Calculated properties

monoclinic Pd4InGaAl4 (No. 12); r2SCAN meta-GGA; mean separation ⟨d⟩ between gallium and its 6 closest neighbors 2.581 Å; mean separation ⟨d⟩ between indium and its 6 closest neighbors 2.687 Å
Sc2Ga2InN5 (Immm); HSE06 hybrid DFT; mean separation ⟨d⟩ between gallium and its 6 closest neighbors 2.199 Å